Ti5Cu3Al2 [P3m1] by HSE → DOS within ~0.2 eV of EF 0.491 states/eV per atom
TaCo2 [Fd-3m], at 3 GPa by GGA-PBEsol → DOS within ~0.2 eV of EF 1.393 states/eV per atom, spin polarization near EF -14.82 %, largest atomic spin magnetic moment 0.291 μB
Ta2WGe2 [P4/mbm], +1.5% biaxial strain in the (001) plane by GGA-PBEsol → DOS within ~0.2 eV of EF 0.579 states/eV per atom, strain energy per atom 7.042 meV per atom, average of the two in-plane principal stresses (tension taken as positive) 4.521 GPa
Fe3Pt2Pd3 [P-4m2] by revTPSS → DOS within ~0.2 eV of EF 0.820 states/eV per atom, spin polarization near EF -55.10 %, largest atomic spin magnetic moment 3.121 μB
AgCu2Sn4 [R-3m] by mBEEF → DOS within ~0.2 eV of EF 0.385 states/eV per atom
Nb2NiSb [P21/m], on the lattice of Nb2NiAs by SG4 → DOS within ~0.2 eV of EF 0.613 states/eV per atom
ZrGaNi6 [P4/mmm] by r²SCAN → DOS within ~0.2 eV of EF 0.796 states/eV per atom, shear modulus (VRH average) 75.00 GPa, Young's modulus (Voigt–Reuss–Hill average) 199.3 GPa, elastic stiffness constant C11 316.4 GPa, elastic stiffness constant C12 96.25 GPa, elastic stiffness constant C13 164.4 GPa
Ni2CuS6 [C2/m] by rVV10 → DOS within ~0.2 eV of EF 0.592 states/eV per atom, shear modulus (VRH average) 19.27 GPa, Young's modulus (Voigt–Reuss–Hill average) 53.85 GPa, Voigt-Reuss-Hill Poisson ratio ν_VRH 0.397